DFT results

Formula	Space group	System	Theory	Remark	Result
one Mo-for-Al substitution 4.0 Å deep in Al3Ti(110) with Al termination	-	-	BEEF-vdW on rescaled rev-vdW-DF2 geometries	the same calculation in rev-vdW-DF2 missed its lab check on pure metals	substitution energy (Mo taken from solid Mo, Al returned to solid Al) 0.78 eV
H-capped silicon (100)-(2×1) surface, one H on each atom of the dimers	-	reaction Si-H* + Si(nPr)(OMe)3 → Si-OMe* + SiH(nPr)(OMe)2 (Si(nPr)(OMe)3 = trimethoxy(propyl)silane), 1.18 nm² cell, gas at 10 Pa	transition-state theory on HSE06-D3(BJ)//r²SCAN+rVV10	r2SCAN+rVV10 missed its lab check on sticking probabilities	Arrhenius activation energy of the reaction from the adsorbed state (250 °C) 1.28 eV; log10 of the rate constant of the reaction from the adsorbed state in s⁻¹ (250 °C) -2.8; log10 of the reverse rate constant in s⁻¹ (250 °C) 1.7; log10 of the reaction probability per collision (250 °C) -15.6
the aqueous cleavage of the Ge-Cl bond of Ge(OH)3-Cl by F⁻	-	3 further explicit waters, etchant at 1 mol/L, associative path	r²SCAN-D4/SMD//B3LYP-D4	this method missed its lab check	Gibbs energy barrier at 25 °C (largest rise from the reactants or any minimum reached first) 14.1 kJ/mol; log10 of the Eyring rate per bond in s⁻¹ (25 °C, 1 mol/L of etchant) 10.3
C_i (intralayer) in free-standing monolayer 2H-WS2	-	-	HSE06	a further charge may be stable	highest stable charge 2 e; lowest stable charge 0.00 e
zinc blende boron nitride	-	C(B) center, charge -1, C relaxed off the site	PBEsol	-	on-site force constant of C (softest direction) 24.7 eV/Å²; on-site force constant of C (intermediate direction) 45.3 eV/Å²; on-site force constant of C (stiffest direction) 45.8 eV/Å²
the gas-phase dissociative electron attachment e⁻ + Sc(SiH3)Cl2 → ScCl2⁻ + SiH3	-	-	r²SCAN-D4//ωB97X-D3(BJ)	not checked against measurements	thermochemical threshold energy at 0 K 0.88 eV
amorphous Al2O3 with 7.2×10¹⁴ OH/cm²	-	reaction O-H* + EtI → O-C2H5* + HI (EtI = iodoethane), 1.11 nm² cell	r²SCAN+rVV10	one patch of a glass that a learned potential made; other bonds change too; the slab has a lower form	length of the new C-O bond in the product 1.40 Å
AlN	P63mc	ordered alloy with As on 1 of 8 N sites, wurtzite structure, neutral Al8N7As cell of symmetry P3m1	PBEsol	-	mean lattice constant a (of the host's cell) 3.227 Å; mean lattice constant c (of the host's cell) 5.155 Å